## monoclinic Cr₂K₄O₅ [C2/c, No. 15]
PBE+U results
a-axis lattice constant: 7.138 Å
unit-cell edge length b: 17.14 Å
lattice constant c: 6.981 Å
β angle of the conventional unit cell: 98.30 degrees

## monoclinic ordered Ga₁.₅Al₀.₅O₃ [Cm, No. 8], -1.2% [010] uniaxial strain
DFT-PBE results
a-axis lattice constant: 12.46 Å
unit-cell edge length b: 3.020 Å
lattice constant c: 5.823 Å
ρ: 5.176 g/cc
average nearest-neighbor distance ⟨d_NN⟩: 1.851 Å
minimum distance from Al to its nearest neighbors: 1.791 Å

## monoclinic Al₃As₈B₅ [Cm, No. 8]
DFT-r2SCAN results
a-axis lattice constant: 12.71 Å
unit-cell edge length b: 3.581 Å
lattice constant c: 12.22 Å
ρ: 4.384 g/cc
average nearest-neighbor distance ⟨d_NN⟩: 2.069 Å
β angle of the conventional unit cell: 91.44 degrees

## TiNbC2 [P4/mmm]
DFT-PBEsol results
a-axis lattice constant: 3.102 Å
lattice constant c: 4.364 Å
ρ: 6.518 g/cc
average nearest-neighbor distance ⟨d_NN⟩: 2.182 Å

## hexagonal Co₆Ge₆Zr [P6/mmm, No. 191], (112̄0) biaxial strain, ε = -1.6%
DFT (LDA) results
a-axis lattice constant: 4.904 Å
lattice constant c: 7.491 Å
ρ: 9.246 g/cc
average nearest-neighbor distance ⟨d_NN⟩: 2.371 Å
minimum distance from Co to its nearest neighbors: 2.339 Å
largest Co–ligand distance in the first coordination shell: 2.592 Å
measured: unstrained Co6Ge6Zr (P6/mmm): a = 5.061, c = 7.808 Å (single crystal, X-ray diffraction), density = 8.45 g/cm³

## orthorhombic H₂NbSc [Pmmm, No. 47], +2.4% [100] uniaxial strain
DFT-PBE results
a-axis lattice constant: 3.142 Å
unit-cell edge length b: 3.079 Å
lattice constant c: 4.881 Å
ρ: 4.918 g/cc
average nearest-neighbor distance ⟨d_NN⟩: 1.958 Å
minimum distance from Nb to its nearest neighbors: 1.937 Å

## orthorhombic ordered Zr₀.₅Ti₀.₅Si₂ [Amm2, No. 38], -1% [010] uniaxial strain
DFT-PBE results
a-axis lattice constant: 3.634 Å
unit-cell edge length b: 3.588 Å
lattice constant c: 14.29 Å
ρ: 4.482 g/cc
average nearest-neighbor distance ⟨d_NN⟩: 2.538 Å
minimum distance from Ti to its nearest neighbors: 2.614 Å

## zinc blende InP [F4̄3m, No. 216]
DFT-PBEsol results
a-axis lattice constant: 5.869 Å
ρ: 4.789 g/cc
average nearest-neighbor distance ⟨d_NN⟩: 2.542 Å
minimum distance from P to its nearest neighbors: 2.542 Å
largest P–ligand distance in the first coordination shell: 2.542 Å
measured: a = 5.869 Å (cubic), density = 4.787 g/cm³ (300 K)

## monoclinic ordered Hf₀.₅Ti₀.₅N [C2/m, No. 12], R3̄m configuration
DFT-r2SCAN results
a-axis lattice constant: 10.23 Å
unit-cell edge length b: 3.114 Å
lattice constant c: 8.787 Å
ρ: 9.971 g/cc
average nearest-neighbor distance ⟨d_NN⟩: 2.188 Å

## rhombohedral ordered Ga₀.₂Al₀.₈Sb [R3m, No. 160], (0001) biaxial strain, ε = +1.5%
DFT-PBE results
a-axis lattice constant: 4.472 Å
lattice constant c: 53.52 Å
ρ: 4.227 g/cc
average nearest-neighbor distance ⟨d_NN⟩: 2.700 Å
minimum distance from Al to its nearest neighbors: 2.698 Å
largest Al–ligand distance in the first coordination shell: 2.724 Å

## hexagonal MoReSe₄ [P6̄m2, No. 187]
PBE+D3(BJ) results
a-axis lattice constant: 3.254 Å
lattice constant c: 12.63 Å
ρ: 8.573 g/cc
average nearest-neighbor distance ⟨d_NN⟩: 2.525 Å
minimum distance from Re to its nearest neighbors: 2.526 Å
largest Re–ligand distance in the first coordination shell: 2.526 Å

## Er2Mn2Rh3C4 [Fmmm]
DFT-PBE results
a-axis lattice constant: 5.171 Å
unit-cell edge length b: 9.657 Å
lattice constant c: 10.61 Å

## orthorhombic GeO₆Si₂ [C222, No. 21]
DFT (LDA) results
a-axis lattice constant: 5.111 Å
unit-cell edge length b: 8.985 Å
lattice constant c: 5.646 Å
ρ: 2.880 g/cc
average nearest-neighbor distance ⟨d_NN⟩: 1.621 Å

## WMoN2 [P3m1], +1% biaxial strain in the (0001) plane
DFT-r2SCAN results
a-axis lattice constant: 2.876 Å
lattice constant c: 22.89 Å
ρ: 12.46 g/cc
average nearest-neighbor distance ⟨d_NN⟩: 2.166 Å
minimum distance from N to its nearest neighbors: 2.133 Å
largest N–ligand distance in the first coordination shell: 2.265 Å

## hexagonal S₂W [P6₃/mmc, No. 194], (0001) biaxial strain, ε = +1.2%
PBE+D3(BJ) results
a-axis lattice constant: 3.191 Å
lattice constant c: 12.08 Å
ρ: 7.725 g/cc
average nearest-neighbor distance ⟨d_NN⟩: 2.415 Å
minimum distance from S to its nearest neighbors: 2.415 Å
largest S–ligand distance in the first coordination shell: 2.415 Å
measured: unstrained S2W (P63/mmc): density = 7.51 g/cm³; unstrained S2W (hexagonal P63/mmc): a = 3.164, c = 12.35 Å

## orthorhombic Cu₂FeS₄Sn [Fmm2, No. 42]
DFT-PBEsol results
a-axis lattice constant: 7.601 Å
unit-cell edge length b: 7.608 Å
lattice constant c: 10.52 Å
ρ: 4.691 g/cc
average nearest-neighbor distance ⟨d_NN⟩: 2.279 Å
measured: Cu2FeS4Sn (stannite, I-42m): density = 4.4 g/cm³ (mineral specific gravity)